Computed values

An O atom (of a hydroxyl; neighbours Zn at 1.97 Å (which has 5 O), In at 2.13 Å (6 O); H at 0.984 Å; 0.98 Å from the defect) at interstitial H (charge +1; as a hydroxyl; nearest metals Zn at 2.3 Å, In at 2.6 Å, Ga at 2.6 Å, Zn at 2.7 Å and In at 3.0 Å) in amorphous InGaZnO4 quenched at 270 K/ps was studied in r2SCAN ΔSCF (remark: a learned potential made the glass; without the cell's charged background, about 0.2 eV higher per unit of positive charge), where its O 1s chemical shift in binding energy, referenced to the average of all O sites in the defect-free film equals 0.35 eV.
Within PBEsol ΔSCF on r2SCAN geometries, Zn on Ti's site in rutile TiO2 [P42/mnm] (charge 0, atom: O with 1 O at 1.48 Å and 2 Ti at 1.98 to 2.13 Å, 2.9 Å from the defect) (remark: such values missed their lab check) is found to have an O 1s core-level shift (CLS) referenced to the ideal bulk crystal of 2.19 eV.
Within r2SCAN ΔSCF on HSE06 geometries, an O atom (bonded to 1 Si at 1.59 Å and 1 Hf at 1.99 Å with an angle of 140°; 2.5 Å into the amorphous SiO2 from the SiO2/HfO2 interface nearest the channel's lower face) in a stack of Si(001) channel with La-doped HfO2/SiO2 as gate dielectric (remark: atoms' shifts narrowly missed their lab check; one small model of the interface) is found to have a ΔBE(O 1s) vs. the interior mean of the a-SiO2 on the channel's top surface of -1.73 eV.
Within PBEsol ΔSCF on r2SCAN+rVV10 geometries, an O atom (bonded to H and C) of intact adsorbed acetic acid on clean GaAs(110) slab (adsorbed at an areal density of 0.74/nm²) (remark: not checked against measurements; less sure, as electrons probably drifted into a level that the hole pulls down) is found to have a binding-energy shift ΔEb of the O 1s photoemission peak, taking O attached to both H and C in gas-phase AcOH as zero of -1.27 eV.
Within HSE06 ΔSCF, an O atom (bonded to 3 Hf at 1.92 to 2.13 Å; 3.9 Å from the defect's centre; 3.2 Å into the amorphous HfO2 from the interface) at an O vacancy (charge +2; 5.5 Å into the amorphous HfO2 from the interface) in a stack of amorphous HfO2 on amorphous SiO2 (remark: atoms' shifts narrowly missed their lab check; one small model of the interface) is found to have an O 1s CLS vs. mean BE inside defect-free a-HfO2 of 0.35 eV.
Within HSE06 ΔSCF, an O atom (bonded to 2 Si at 1.62 to 1.63 Å with an angle of 145°; 2.6 Å from the defect's centre; 1.5 Å into the amorphous SiO2 from the interface) at an O vacancy with added F (charge +1; 1.8 Å into the amorphous SiO2 from the interface) in a stack of SiO2 on Si0.75Ge0.25(001) strained to Si (remark: atoms' shifts narrowly missed their lab check; one small model of the interface; the alloy is an ordered stand-in) is found to have a ΔBE (O 1s, same atom, with defect minus without) of 0.99 eV.
An O atom (in HO2; bonded to O, and to 2 Zr of the surface) of reacted H2O2 (split into HO2 (on Zr) and H (on O)) on ZrO2(-111) (monoclinic, clean surface) (adsorbed at an areal density of 0.75/nm²) was studied in HSE06 ΔSCF on r2SCAN+rVV10 geometries (remark: not checked against measurements; other products may be lower; less sure, as electrons probably drifted into a level that the hole pulls down), where its O 1s core-level shift (CLS) referenced to the O with H and O as bonded neighbors in isolated gas-phase H2O2 equals -3.57 eV.
Within HSE06 ΔSCF, an O atom (bonded to 1 H at 0.99 Å, 1 Ga at 1.96 Å and 1 Zn at 2.21 Å; bonded to the added H; 4.0 Å into the amorphous InGa3Zn2O8 from the interface) at W on Ga's site with added H (charge +3; spin moment 1 μB; 2.7 Å into the amorphous InGa3Zn2O8 from the interface) in a stack of a-Al2O3 on a-InGa3Zn2O8 (remark: atoms' shifts narrowly missed their lab check; one small model of the interface; the mean of any spin-split line; includes a wider rearrangement of the stack; a lower structure may be missing) is found to have a ΔBE (O 1s, same atom, with defect minus without) of 2.23 eV.
Within r2SCAN ΔSCF, an O atom (neighbours Ga at 1.83 Å (which has 4 O), Zn at 1.92 Å (4 O), In at 2.17 Å (5 O), In at 2.63 Å (6 O); 2.9 Å from the defect) at an O vacancy (charge +2; the missing O was bonded to 2 In and 1 Ga; nearest metals In at 2.3 Å, Ga at 2.4 Å, In at 2.4 Å, In at 2.7 Å and Ga at 3.5 Å) in amorphous In-Ga-Zn oxide (In:Ga:Zn = 2:1:1) (remark: not checked against measurements; a learned potential made the glass; includes a lasting rearrangement of the glass; without the cell's charged background, about 0.2 eV higher per unit of positive charge) is found to have an O 1s chemical shift in binding energy, referenced to the average of all O sites in the defect-free film of 0.54 eV.
An O atom (neighbours Ga at 1.91 Å (which has 3 O), Ga at 1.94 Å (4 O), Zn at 2.02 Å (4 O), Zn at 2.04 Å (5 O); 2.7 Å from the defect) at interstitial H (charge -1; as H on metal; nearest metals Ga at 1.6 Å, In at 2.4 Å, Zn at 2.9 Å, Ga at 2.9 Å and Ga at 3.0 Å) in a-InGaZnO (In:Ga:Zn = 1:3:6) was studied in r2SCAN ΔSCF (remark: not checked against measurements; a learned potential made the glass; usually not the lowest form at this charge; without the cell's charged background, about 0.2 eV higher per unit of positive charge), where its O 1s chemical shift in binding energy, referenced to the average of all O sites in the defect-free film equals 0.77 eV.
Within HSE06 ΔSCF on r2SCAN geometries, gallium incorporated on the aluminum sublattice in sapphire (aluminum oxide) (charge 0, atom: O with 3 Al at 1.85 to 1.97 Å and 1 Ga at 1.90 Å, 1.9 Å from the defect) (remark: such values missed their lab check) is found to have an O 1s core-level shift (CLS) referenced to the ideal bulk crystal of 0.07 eV.
Within PBEsol ΔSCF on r2SCAN geometries, Zn on Si's site in alpha-quartz SiO2 [P3221] (charge -2, atom: O with 1 Si at 1.56 Å and 1 Zn at 1.92 Å, 1.9 Å from the defect) (remark: such values missed their lab check) is found to have an O 1s core-level shift (CLS) referenced to the ideal bulk crystal of -4.13 eV.
Within r2SCAN ΔSCF, an O atom (neighbours Zn at 1.88 Å (which has 3 O), In at 2.12 Å (5 O), In at 2.19 Å (5 O); 2.44 Å from the defect) at an O vacancy (charge +2; the missing O was bonded to 1 In and 3 Zn; nearest metals In at 2.1 Å, Zn at 2.3 Å, Zn at 2.5 Å, Zn at 2.8 Å and Ga at 3.4 Å) in a-InGaZnO (In:Ga:Zn = 1:1:2) (remark: not checked against measurements; a learned potential made the glass; without the cell's charged background, about 0.2 eV higher per unit of positive charge) is found to have an O 1s chemical shift in binding energy, referenced to the average of all O sites in the defect-free film of -0.20 eV.
An O atom (bonded to 3 Al at 1.77 to 1.92 Å; 5.5 Å from the defect's centre; 5.2 Å into the amorphous Al2O3 from the interface) at an O vacancy (charge 0; 5.8 Å into the amorphous Al2O3 from the interface) in a stack of Al2O3 on In0.5Ga0.5As(001) with cation termination was studied in PBEsol ΔSCF on HSE06 geometries (remark: atoms' shifts narrowly missed their lab check; one small model of the interface; the alloy is an ordered stand-in; not converged with the cell's size), where its O 1s CLS vs. mean BE inside defect-free a-Al2O3 equals -0.01 eV and its initial-state (IS) core-level shift ΔEIS of O 1s, with the mean binding energy inside the defect-free amorphous Al2O3 taken as zero equals 0.17 eV.
An O atom (of a hydroxyl; neighbours In at 2.14 Å (which has 6 O), In at 2.17 Å (6 O); H at 0.968 Å; 0.97 Å from the defect) at interstitial H (charge -1; as a hydroxyl; nearest metals In at 2.7 Å, In at 2.8 Å, In at 2.9 Å, Ga at 2.9 Å and Zn at 3.1 Å) in a-InGaZnO (In:Ga:Zn = 3:1:1) was studied in HSE06 ΔSCF on r2SCAN geometries (remark: a learned potential made the glass; it may ionize in a larger cell; metals trap two of the electrons, and in HSE06 such forms are almost never as stable as charge +1; includes a lasting rearrangement of the glass; without the cell's charged background, about 0.2 eV higher per unit of positive charge), where its O 1s chemical shift in binding energy, referenced to the average of all O sites in the defect-free film equals 1.21 eV.
O on As's site in zinc-blende AlAs [F-43m] (charge -1, atom: O with 3 Al at 1.84 to 1.98 Å, part of the defect) was studied in HSE06 ΔSCF on r2SCAN geometries (remark: such values missed their lab check), where its O 1s core-level shift with respect to O_As in the +1 charge state equals -1.31 eV.
The O atom (of those within 4 Å) whose 1s level changes most at an O vacancy holding one H (charge -1; with two electrons trapped on metals) in a-InGaZnO (In:Ga:Zn = 2:1:3) was studied in LAK ΔSCF on r2SCAN geometries (remark: not checked against measurements; a learned potential made the glass; without the cell's charged background, about 0.2 eV higher per unit of positive charge; some sites may ionize in a larger cell; some sites include a lasting rearrangement of the glass; most sites are probably less stable than at charge +1), where its mean O 1s binding energy of 6 sites minus that of all O atoms in the defect-free film equals -0.27 eV, its O 1s BE shift vs. the defect-free film's O mean (lowest of 6 sites) equals -0.94 eV and its O 1s core-level binding energy shift relative to the O average in the defect-free film (maximum over 6 sites) equals 0.30 eV.
An O atom (bonded to 3 Hf at 2.09 to 2.12 Å; 3.2 Å from the defect's centre; 2.4 Å into the amorphous HfO2 from the interface) at a Si dangling bond (backed by three Si) with added Cl (charge 0; 0.3 Å into the amorphous HfO2 from the interface) in a stack of HfO2 on Si(001) was studied in PBEsol ΔSCF on HSE06 geometries (remark: atoms' shifts narrowly missed their lab check; one small model of the interface), where its ΔBE (O 1s, same atom, with defect minus without) equals -0.08 eV, its initial-state contribution to the O 1s core-level shift relative to the same atom without the defect equals -0.11 eV and its final-state relaxation contribution to the O 1s BE shift vs. the same atom with no defect equals 0.03 eV.
Within r2SCAN ΔSCF, an O atom (of a hydroxyl; neighbours Zn at 2.04 Å (which has 4 O), In at 2.21 Å (6 O), In at 2.27 Å (5 O); H at 0.981 Å; 0.98 Å from the defect) at interstitial H (charge +1; as a hydroxyl; nearest metals Zn at 2.4 Å, Zn at 2.5 Å, In at 2.6 Å, In at 2.7 Å and In at 2.9 Å) in amorphous In-Zn oxide (In:Zn = 2:1) (remark: a learned potential made the glass; without the cell's charged background, about 0.2 eV higher per unit of positive charge) is found to have an O 1s chemical shift in binding energy, referenced to the average of all O sites in the defect-free film of 2.26 eV.
Within r2SCAN ΔSCF, an O atom (neighbours Ga at 1.91 Å (which has 4 O), Ga at 1.92 Å (4 O), In at 2.24 Å (6 O), In at 2.26 Å (6 O)) in non-crystalline In-Ga oxide of metal composition In:Ga = 2:1 (no defects, quench #1) (remark: not checked against measurements; a learned potential made the glass) is found to have an O 1s chemical shift in binding energy, referenced to the average of all O sites in the defect-free film of 0.95 eV.
Within HSE06 ΔSCF on r2SCAN geometries, an O atom (neighbours Ga at 1.83 Å (which has 4 O), Ga at 1.84 Å (4 O), Zn at 2.08 Å (5 O); 2.86 Å from the defect) at an O vacancy holding one H (charge -1; as H on metal; the missing O was bonded to 1 In and 2 Ga; nearest metals Ga at 1.8 Å, Ga at 2.0 Å, Ga at 2.8 Å, In at 3.0 Å and Zn at 3.3 Å) in a-InGaZnO (In:Ga:Zn = 1:3:2) (remark: not checked against measurements; a learned potential made the glass; metals trap two of the electrons, and in HSE06 such forms are almost never as stable as charge +1; includes a lasting rearrangement of the glass; without the cell's charged background, about 0.2 eV higher per unit of positive charge) is found to have an O 1s chemical shift in binding energy, referenced to the average of all O sites in the defect-free film of -0.49 eV.
An O atom (neighbours Zn at 1.99 Å (which has 4 O), In at 2.18 Å (6 O), In at 2.20 Å (5 O), In at 2.20 Å (5 O); 2.79 Å from the defect) at an O vacancy holding one H (charge +1; as H on metal; the missing O was bonded to 3 In and 1 Zn; nearest metals Zn at 1.8 Å, In at 2.2 Å, In at 2.3 Å, In at 2.5 Å and In at 3.6 Å) in amorphous In-Ga-Zn oxide (In:Ga:Zn = 5:1:3) was studied in LAK ΔSCF on r2SCAN geometries (remark: not checked against measurements; a learned potential made the glass; without the cell's charged background, about 0.2 eV higher per unit of positive charge), where its O 1s chemical shift in binding energy, referenced to the average of all O sites in the defect-free film equals -0.10 eV.
An O atom (in ClMoO2; bonded to Mo) of the adsorbed product of the step O-H* + MoO2Cl2 → O-MoO2Cl* + HCl on am-HfO2 with a surface OH concentration of 6.7 per nm² (adsorbed at an areal density of 0.84/nm²) was studied in HSE06 ΔSCF on r2SCAN+rVV10 geometries (remark: not checked against measurements; one small patch, and a learned potential made the glass; the product may have lower forms), where its EB(O 1s) − EB(O 1s, O bonded to Mo in MoO2Cl2 gas) equals -3.00 eV.
Within r2SCAN ΔSCF, an O atom (bonded to 4 Zr at 2.13 to 2.34 Å; 4.5 Å into the monoclinic ZrO2(010) from the electrode's outer plane) in a stack of m-phase ZrO2(010) film between TiN(001) contacts with 5.5 added oxygen atoms per square nanometer (remark: atoms' shifts narrowly missed their lab check; one small model of the interface; the shift's zero is unsure by a few tenths of an eV) is found to have an O 1s core-electron binding energy shift (ΔCEBE), zeroed at the mean 3 to 5.5 Å from the metal in the monoclinic ZrO2(010) layer of 0.31 eV.
An O atom (neighbours In at 2.04 Å (which has 5 O), In at 2.08 Å (5 O), In at 2.11 Å (5 O)) in a-InGaZnO (In:Ga:Zn = 4:1:1) (no defects, quench #2) was studied in r2SCAN ΔSCF (remark: not checked against measurements; a learned potential made the glass), where its O 1s chemical shift in binding energy, referenced to the average of all O sites in the defect-free film equals -0.20 eV.
An O atom (bonded to 1 C at 1.45 Å and 1 Si at 1.69 Å with an angle of 118°; 4.1 Å from the defect's centre; 0.5 Å into the amorphous SiO2 from the interface at the C face (000-1) of 4H-SiC) at an O vacancy (charge +2; 1.7 Å into the amorphous SiO2 from the interface at the C face (000-1) of 4H-SiC) in a stack of SiO2 on the polar faces of 4H-SiC was studied in HSE06 ΔSCF (remark: atoms' shifts narrowly missed their lab check; one small model of the interface), where its ΔBE (O 1s, same atom, with defect minus without) equals 0.97 eV.
Within PBEsol ΔSCF on r2SCAN+rVV10 geometries, an O atom (in C4H12HfO4; bonded to C and Hf; one of 2 alike) of reacted Hf(OMe)4 (turned into C4H12FHfO4 (with F from the slab, on Si)) on β-Si3N4(0001) with 6.0 F and 6.0 NH per nm² (adsorbed at an areal density of 0.67/nm²) (remark: not checked against measurements; other products may be lower) is found to have an O 1s core-level shift (CLS) from the O with bonded neighbors C and Hf in an isolated Hf(OMe)4 molecule of -0.71 eV.
Within PBEsol ΔSCF on HSE06 geometries, an added O atom (bonded to 2 Si at 1.63 Å with an angle of 135°; 1.9 Å into the amorphous SiO2 from the interface) at an N dangling bond (backed by two Si) with O in place of the N (charge 0; 1.9 Å into the amorphous SiO2 from the interface) in a stack of nitrided SiO2/Si(001) (remark: atoms' shifts narrowly missed their lab check; one small model of the interface) is found to have an O 1s CLS vs. mean BE inside defect-free a-SiO2 of -0.29 eV, an initial-state (IS) core-level shift ΔEIS of O 1s, with the mean binding energy inside the defect-free amorphous SiO2 taken as zero of 0.00 eV and a final-state term in ΔEB(O 1s), taking the interior mean of the defect-free amorphous SiO2 as zero of -0.29 eV.
The nitrogen-hydrogen pair (N_O–H_i) in copper(I) oxide [Pn-3m] (charge 0, atom: O with 4 Cu at 1.83 to 1.87 Å, 3.3 Å from the defect) was studied in r2SCAN ΔSCF (remark: such values missed their lab check), where its O 1s core-level shift (CLS) referenced to the ideal bulk crystal equals -0.13 eV, its initial-state component of the oxygen 1s XPS chemical shift, referenced to the defect-free host equals -0.10 eV and its core-hole screening component of the oxygen 1s XPS chemical shift vs. the defect-free crystal equals -0.03 eV.
Within PBEsol ΔSCF on r2SCAN geometries, an added O atom (bonded to 1 Ti at 1.89 Å and 2 Hf at 2.00 to 2.05 Å; 1.7 Å into the amorphous HfO2 from the electrode's outer plane) at interstitial O (1.7 Å into the amorphous HfO2 from the electrode's outer plane) in a stack of TiN(001)/a-HfO2/TiN(001) stack (remark: atoms' shifts narrowly missed their lab check; one small model of the interface; the stack has a lower, rebuilt form; includes a wider rearrangement of the stack; atoms move off their sites; the shift's zero is unsure by a few tenths of an eV) is found to have a shift in the oxygen 1s core-electron binding energy from its mean between 3 and 5.5 Å from the metal in defect-free amorphous HfO2 of -0.81 eV, an initial-state part of the O 1s XPS chemical shift, measured from the mean line position 3–5.5 Å away from the metal in amorphous HfO2 with the defect absent of -0.67 eV and a final-state term of ΔEB(O 1s) relative to the mean EB at 3–5.5 Å from the metal in defect-free amorphous HfO2 of -0.14 eV.
Within PBEsol ΔSCF on HSE06 geometries, an O atom (bonded to 1 Al at 1.82 Å and 2 Zr at 2.05 to 2.18 Å; 1.7 Å from the defect's centre; 1.3 Å into the amorphous ZrO2 from the interface) at an O vacancy (charge +1; spin moment 1 μB; 1.7 Å into the amorphous ZrO2 from the interface) in a stack of a-ZrO2 on a-Al2O3 (remark: atoms' shifts narrowly missed their lab check; one small model of the interface; the mean of any spin-split line; includes a wider rearrangement of the stack; the carrier is trapped on other atoms nearby) is found to have an O 1s CLS vs. mean BE inside defect-free a-ZrO2 of 0.35 eV.
Within HSE06 ΔSCF on r2SCAN geometries, selenium incorporated on the oxygen sublattice in β-gallium(III) oxide (charge 0, on the O site with 3 Ga at 1.84 to 1.94 Å, atom: O with 4 Ga at 1.89 to 2.11 Å, 2.9 Å from the defect) (remark: such values missed their lab check) is found to have an oxygen 1s core-electron binding energy minus its value at the same site in the defect-free lattice of -0.29 eV and an O 1s core-level shift with respect to the site-averaged pristine bulk value of -0.19 eV.